Calculated properties

With HSE06+D3, we obtain for cubic C<sub>4</sub>H<sub>12</sub>Br<sub>4</sub>FeP [F-43m] (at 0.5 GPa) a computed band gap of 3.1 eV.